Calculated properties

* tetragonal WSi2 (space group I4/mmm), (110) surface: PBE surface energy γ 2.3 J/m²